Computed values

Q: What does GGA-PBEsol give for Pd substituting for Ru in TaRuCo2 [P4/mmm] (1 in 8)?
A: The unit cell dimension a is 3.705 Å, the unit-cell edge length c is 3.655 Å, the average nearest-neighbor distance at the 12-coordinate dopant site is 2.628 Å and the atomic volume change ΔΩ/Ω0 is 0.194 %.

Q: What does r²SCAN give for ZnMg7O8 [P2/m, No. 10]?
A: The unit cell dimension a is 5.150 Å, the b-axis length is 2.975 Å and the unit-cell edge length c is 9.862 Å.

Task: estimate the GGA-PBEsol result for Al2In4As3Sb3 [P3m1, No. 156].
Answer: unit cell dimension a 4.374 Å and unit-cell edge length c 21.44 Å

Q: What does r²SCAN give for AlInPSb [R3m, No. 160]?
A: The unit cell dimension a is 4.275 Å and the unit-cell edge length c is 20.82 Å.

Task: estimate the GGA-PBEsol result for a substitutional arsenic impurity at the sulfur site (As_S) in Cd2SSe [R-3m, No. 166] (1 of 7 replaced).
Answer: unit cell dimension a 3.926 Å, unit-cell edge length c 19.07 Å, average nearest-neighbor distance at the 6-coordinate dopant site 2.750 Å and atomic volume change ΔΩ/Ω0 0.799 %

Q: What does GGA-PBEsol give for Hg8Cd2S8TeSe [Pm, No. 6]?
A: The unit cell dimension a is 7.308 Å, the b-axis length is 4.208 Å, the unit-cell edge length c is 17.43 Å, the crystal density is 7.173 g/cc, the mean NN distance is 2.558 Å and the conventional unit-cell parameter β is 98.03 degrees.

Task: estimate the PBE+D3(BJ) result for ZrHfAs2Br2 [P2/m, No. 10].
Answer: unit cell dimension a 6.230 Å, b-axis length 3.535 Å, unit-cell edge length c 6.477 Å, crystal density 6.755 g/cc, mean NN distance 2.674 Å and conventional unit-cell parameter β 93.18 degrees

Task: estimate the PBE+D3(BJ) result for a substitutional phosphorus impurity at the arsenic site (P_As) (site 7 of 7) in SbAs7 [Pm, No. 6] (1 of 28 replaced).
Answer: unit cell dimension a 6.649 Å, b-axis length 3.849 Å, unit-cell edge length c 7.185 Å, average nearest-neighbor distance at the 3-coordinate dopant site 2.448 Å and atomic volume change ΔΩ/Ω0 -0.676 %

Q: What does GGA-PBEsol give for Al2InSc2N5 [R-3m, No. 166]?
A: The unit cell dimension a is 3.089 Å and the unit-cell edge length c is 37.55 Å.

Task: estimate the GGA-PBEsol result for Zn3S2Se [Imm2, No. 44].
Answer: unit cell dimension a 3.853 Å, b-axis length 11.57 Å and unit-cell edge length c 5.449 Å

Q: What does GGA-PBEsol give for phosphorus at a substitutional site (P_C) in C (carbon) [R-3m, No. 166] (doped with 1.85% phosphorus and biaxially strained by +0.5% in the (111) plane)?
A: The unit cell dimension a is 2.528 Å, the unit-cell edge length c is 6.214 Å, the average nearest-neighbor distance at the 4-coordinate dopant site is 1.699 Å and the atomic volume change ΔΩ/Ω0 is 1.109 %.

Task: estimate the GGA-PBEsol result for a substitutional oxygen impurity at the nitrogen site (O_N) in gamma′-PdFe3N (12.5% O-doped).
Answer: unit cell dimension a 3.803 Å, average nearest-neighbor distance at the 6-coordinate dopant site 1.936 Å and atomic volume change ΔΩ/Ω0 0.294 %

Task: estimate the GGA-PBEsol result for a nanosheet of As2Se3 (arsenic triselenide).
Answer: unit cell dimension a 4.138 Å, b-axis length 12.02 Å, mean NN distance 2.401 Å, thickness between the outermost atoms 2.942 Å and mean Se–neighbor distance (2 nearest neighbors) 2.438 Å

Q: What does r²SCAN give for SnWO4 (tin tungstate) [I41md, No. 109]?
A: The unit cell dimension a is 6.657 Å, the unit-cell edge length c is 6.503 Å, the crystal density is 8.449 g/cc, the mean NN distance is 2.005 Å and the minimum interatomic distance is 1.977 Å.

Task: estimate the GGA-PBE result for Mg2STe [Cm, No. 8].
Answer: unit cell dimension a 15.81 Å, b-axis length 4.338 Å, unit-cell edge length c 7.456 Å and conventional unit-cell parameter β 118.1 degrees

Q: What does GGA-PBEsol give for a substitutional vanadium impurity at the zirconium site in cubic barium zirconate [Pm-3m, No. 221] (1 of 8 replaced)?
A: The unit cell dimension a is 4.155 Å, the average nearest-neighbor distance at the 6-coordinate dopant site is 1.993 Å and the atomic volume change ΔΩ/Ω0 is -1.977 %.